First-principles data

Ga2BiSb3Te9, 2D form | DFT (PBEsol) | mean nearest-neighbour distance 2.895 angstrom | vertical height h between the lowest and highest atoms 7.106 angstrom | a-axis length 7.230 angstrom | Bi-site bond length averaged over the 6 nearest neighbours 3.092 angstrom
trigonal Mn3PtAu2Sb3 in P3m1, No. 156, on the lattice of Mn3PtNi2Sb3 | DFT (PBEsol) | mean nearest-neighbour distance 2.555 angstrom | Au-site bond length averaged over the 8 nearest neighbours 2.580 angstrom
cubic Ni2AgAl in Fm-3m, No. 225, on the lattice of Ni2GaAl | DFT (PBEsol) | mean nearest-neighbour distance 2.482 angstrom | Ag-site bond length averaged over the 8 nearest neighbours 2.482 angstrom
Ga2Ge2S5, 2D form | DFT (PBE) | mean nearest-neighbour distance 2.534 angstrom | vertical height h between the lowest and highest atoms 11.99 angstrom | a-axis length 3.680 angstrom | Ga-site bond length averaged over the 6 nearest neighbours 2.560 angstrom
tetragonal Sr2ZrSnO6 in I4/m, No. 87, on the lattice of Sr2TiSnO6 | DFT (PBE) | mean nearest-neighbour distance 2.133 angstrom | Zr-site bond length averaged over the 6 nearest neighbours 2.052 angstrom
Ti2PdNiSi4 in Pm, +2.25% shear strain between [010] and [001] | DFT (PBEsol) | mean nearest-neighbour distance 2.377 angstrom | minimum first-shell distance around Si 2.271 angstrom | first-shell Si bond distance (max.) 3.040 angstrom
rhombohedral In5PSb4 in R3m, No. 160, +6.75% shear strain between [0001] and [1-100] | DFT (PBE) | mean nearest-neighbour distance 2.774 angstrom | minimum first-shell distance around P 2.592 angstrom | first-shell P bond distance (max.) 2.773 angstrom
orthorhombic MnCu3 in Cmmm, No. 65, +1.5% uniaxial strain along [010], other dimensions held | DFT (PBEsol) (remark: not the ground state) | mean nearest-neighbour distance 2.575 angstrom | minimum first-shell distance around Cu 2.575 angstrom | first-shell Cu bond distance (max.) 2.585 angstrom
tetragonal Si2CGe in P-4m2, No. 115, +2% biaxial strain in the (001) plane, other dimensions held | DFT (PBE) | mean nearest-neighbour distance 2.111 angstrom | minimum first-shell distance around C 2.033 angstrom | first-shell C bond distance (max.) 2.033 angstrom
orthorhombic HfPtSi2 in Pmn2_1, No. 31, on the lattice of TiPtSi2 | DFT (PBEsol) | mean nearest-neighbour distance 2.494 angstrom | Hf-site bond length averaged over the 10 nearest neighbours 2.710 angstrom
WTe2, sheet, +2% biaxial strain in its plane | DFT (PBEsol) | mean nearest-neighbour distance 2.742 angstrom | vertical height h between the lowest and highest atoms 4.117 angstrom | minimum first-shell distance around W 2.700 angstrom | first-shell W bond distance (max.) 2.873 angstrom
trigonal Mg3Sb2 in P-3m1, No. 164, +1% biaxial strain in the (11-20) plane, other dimensions held | r2SCAN meta-GGA | mean nearest-neighbour distance 2.892 angstrom | minimum first-shell distance around Sb 2.833 angstrom | first-shell Sb bond distance (max.) 3.153 angstrom
cubic BaTiO3 in Pm-3m, No. 221, -4.5% biaxial strain in the (110) plane, other dimensions held | DFT (PBEsol) | mean nearest-neighbour distance 2.072 angstrom | minimum first-shell distance around Ti 1.896 angstrom | first-shell Ti bond distance (max.) 1.942 angstrom
In3GaAl2P6 in P3m1, +1.12% shear strain between [11-20] and [0001] | DFT (PBEsol) | mean nearest-neighbour distance 2.424 angstrom | minimum first-shell distance around Al 2.354 angstrom | first-shell Al bond distance (max.) 2.426 angstrom
hexagonal W3MoS8 in P-6m2, No. 187, +1.5% shear strain between [1-100] and [0001] | PBE+D3(BJ) | mean nearest-neighbour distance 2.404 angstrom | minimum first-shell distance around W 2.406 angstrom | first-shell W bond distance (max.) 2.408 angstrom
monoclinic Mg2TiB6 in C2/m, No. 12, on the lattice of Mg2MnB6 | DFT (PBE) | mean nearest-neighbour distance 1.962 angstrom | Ti-site bond length averaged over the 12 nearest neighbours 2.405 angstrom
Ta2HfN3 in P-6, on the lattice of Ta2NbN3 | DFT-LDA | mean nearest-neighbour distance 2.057 angstrom | Hf-site bond length averaged over the 6 nearest neighbours 2.170 angstrom
trigonal Pt3SSe5 in P3m1, No. 156, +3% biaxial strain in the (0001) plane, other dimensions held | PBE+D3(BJ) | mean nearest-neighbour distance 2.535 angstrom | minimum first-shell distance around Pt 2.487 angstrom | first-shell Pt bond distance (max.) 2.552 angstrom
monoclinic HfTi2IrSi4 in Pm, No. 6, +2.4% biaxial strain in the (001) plane, other dimensions held | r2SCAN meta-GGA | mean nearest-neighbour distance 2.550 angstrom | minimum first-shell distance around Hf 2.684 angstrom | first-shell Hf bond distance (max.) 2.860 angstrom
TiSnS4, 2D form, on the lattice of TiSnSe4 | DFT (PBEsol) | mean nearest-neighbour distance 2.486 angstrom | vertical height h between the lowest and highest atoms 2.779 angstrom | S-site bond length averaged over the 3 nearest neighbours 2.525 angstrom
tetragonal Ca4CBr4 in I4/mmm, No. 139, on the lattice of Ca4CCl4 | r2SCAN meta-GGA | mean nearest-neighbour distance 2.703 angstrom | mean first-shell distance at the Br site 3.085 angstrom
orthorhombic TaNb2BiO10 in Amm2, No. 38, on the lattice of TaNb2VO10 | r2SCAN meta-GGA | mean nearest-neighbour distance 1.869 angstrom | Bi-site bond length averaged over the 5 nearest neighbours 2.010 angstrom
CaF2-type NiSi2, +2.25% shear strain between [001] and [110] | DFT (PBE) | mean nearest-neighbour distance 2.344 angstrom | minimum first-shell distance around Si 2.344 angstrom | first-shell Si bond distance (max.) 2.370 angstrom
Cd2AsI, 2D form, on the lattice of Cd2AsBr | DFT (PBE) | mean nearest-neighbour distance 2.700 angstrom | vertical height h between the lowest and highest atoms 4.172 angstrom | I-site bond length averaged over the 3 nearest neighbours 3.034 angstrom
hexagonal NbC2 in P6/mmm, No. 191, on the lattice of NbB2 | DFT (PBEsol) | mean nearest-neighbour distance 2.002 angstrom | C-site bond length averaged over the 3 nearest neighbours 1.789 angstrom
rhombohedral AgBiF4 in R-3m, No. 166, on the lattice of NaBiF4 | DFT-LDA | mean nearest-neighbour distance 2.306 angstrom | Ag-site bond length averaged over the 8 nearest neighbours 2.471 angstrom
hexagonal Zr2CTl in P6_3/mmc, No. 194, on the lattice of Zr2CSn | DFT (PBEsol) | mean nearest-neighbour distance 2.483 angstrom | Tl-site bond length averaged over the 12 nearest neighbours 3.221 angstrom
orthorhombic CaYb in Pmmn, No. 59, -2.25% uniaxial strain along [100], other dimensions held | DFT (PBEsol) | mean nearest-neighbour distance 3.708 angstrom | minimum first-shell distance around Ca 3.708 angstrom | first-shell Ca bond distance (max.) 3.836 angstrom
GaYAs2 in P3m1, on the lattice of GaYSb2 | DFT (PBE) | mean nearest-neighbour distance 2.795 angstrom | As-site bond length averaged over the 4 nearest neighbours 2.868 angstrom
rhombohedral PbHgAsBr in R3m, No. 160, on the lattice of CdHgAsBr | DFT (PBEsol) | mean nearest-neighbour distance 2.590 angstrom | Pb-site bond length averaged over the 3 nearest neighbours 2.727 angstrom
monoclinic TaNbAsP in Cm, No. 8, +1.5% uniaxial strain along [010], other dimensions held | DFT (PBEsol) | mean nearest-neighbour distance 2.548 angstrom | minimum first-shell distance around Ta 2.508 angstrom | first-shell Ta bond distance (max.) 2.635 angstrom
chalcopyrite AgGaS2 in I-42d, +2% biaxial strain in the (001) plane, other dimensions held | DFT (PBE) | mean nearest-neighbour distance 2.408 angstrom | minimum first-shell distance around Ag 2.610 angstrom | first-shell Ag bond distance (max.) 2.610 angstrom